Calculated properties

[PBEsol, harmonic] MoTiB4 [Immm]: minimum PBEsol ω_opt at Γ (< 0 if imaginary) = 219 cm^-1, highest zone-centre vibrational frequency in PBEsol neglecting LO–TO splitting = 892 cm^-1, minimum phonon wavenumber over wave vectors that double the unit cell (DFT-PBEsol, negative when imaginary) = 133 cm^-1, GGA-PBEsol frequency of the leading phonon instability (negative, 0 if absent) = 0 cm^-1, upper edge of the PBEsol phonon spectrum = 899 cm^-1, ⟨ωph⟩ from PBEsol = 511 cm^-1
[HSE06] orthorhombic perovskite MgNaH3: calculated minimum direct energy gap = 4.57 eV
[G0W0@r2SCAN] KYO2 [R-3m]: offset of the lowest direct bandgap above the fundamental bandgap in one-shot GW before excitonic corrections = 0.00 eV
[r2SCAN] PrPt2B [P6222] (remark: 4f moments left out): net magnetization = 0.00 μ_B/atom